DFT results

PBE predicts that the cesium manganese tin oxide CsMn2SnO6 in Pm has a formation energy of -1.67 eV atom⁻¹.

r2SCAN gives the copper fluoride CuF3 in Pm-3m a formation energy of -1.61 eV atom⁻¹.

PBE predicts that Be2B2O5 in C2/c has a formation energy of -2.51 eV atom⁻¹.

r2SCAN+rVV10 gives Hg3ScBr6 in C2/m a formation energy of -1.06 eV atom⁻¹.

r2SCAN gives the copper iron fluoride CuFeF6 in R-3 a formation energy of -2.09 eV atom⁻¹.

r2SCAN+rVV10 predicts that the copper iron sulfide CuFe4S4 in Pmm2 has a formation energy of -0.40 eV atom⁻¹.

r2SCAN gives the barium copper rhenium oxide Ba2CuReO6 in I4mm a formation energy of -2.25 eV atom⁻¹.

r2SCAN gives Au2LaGeSi in I4mm a formation energy of -0.68 eV atom⁻¹.